DFT results

Task: estimate the PET-OMat-S (machine-learned potential) result for β-Cr2N (P-31m).
Answer: lowest optical phonon at the zone centre (negative if imaginary) 128.8 cm⁻¹

Q: What does r2SCAN give for AgPt7Ge2 (Cm)?
A: The lowest optical phonon at the zone centre (negative if imaginary) is 41.25 cm⁻¹.

Q: What does HSE06 give for RbSrH2F (P4/mmm) (on the lattice of RbCaH2F)?
A: The mean distance to the nearest neighbour is 2.435 Å and the mean distance from the Sr site to its 6 nearest neighbours is 2.253 Å.

Task: estimate the r2SCAN result for orthorhombic Ba4ZrSnO8 (#65).
Answer: density 6.314 g/cm³, mean distance to the nearest neighbour 2.245 Å, lattice constant a 5.895 Å, lattice constant b 13.43 Å, lattice constant c 5.893 Å and mean distance from Zr to its 6 nearest neighbours 2.099 Å

Task: estimate the DD-r²SCANH result for fluorite CdF2 (#225).
Answer: theoretical band gap 7.40 eV
As measured, it has a band gap of 8.0 eV (approximate).

Q: What does r2SCAN give for V4Ni (C2/m)?
A: The volume is 12.6 Å³ per atom.

Q: What does r²SCAN+D3(BJ)-ATM give for tetragonal CsNaPdH2 (#107) (under biaxial strain of -1.5% in the (001) plane)?
A: The volume is 21.3 Å³ per atom.

Q: What does PBEsol give for hexagonal ScNiAl (#189)?
A: The density of states within about 0.2 eV of the Fermi level is 0.804 states/eV per atom.